crystal  system  theory  remark  result
(0001)-oriented beta-Si3N4 with surface concentrations of 6.0 NH2/nm2 and 6.0 NH/nm2  reaction N-SiH2(SiH3)* + NH3 → N-SiH2(NH2)* + SiH4 (co-reactant's ligand exchange; following N-H* + Si3H8 → N-SiH2(SiH3)* + SiH4; the grafted Si is bonded to one NH of the surface), 1.50 nm² supercell  r2SCAN+rVV10  -  Hirshfeld charge Q_Hirsh (reacting H, TS) 0.09 e; E_HOMO − E_vac of the slab after the reaction step with any gaseous product removed -4.52 eV; lowest unoccupied energy level of the product slab with respect to vacuum, without any gaseous by-product -0.64 eV; change in slab dipole per cell along the outward normal from before to after the step, once any volatile product has left 0.08 e Å
amorphous Si2N2O with 1.7 NH2, 3.4 OH and 3.4 NH per nm²  reaction NH2* + N2H4 → NHNH2* + NH3 (surface group's replacement), 1.18 nm² supercell  r2SCAN+rVV10  one patch of a glass that a learned potential made  Hirshfeld charge Q_Hirsh (reacting H, TS) 0.08 e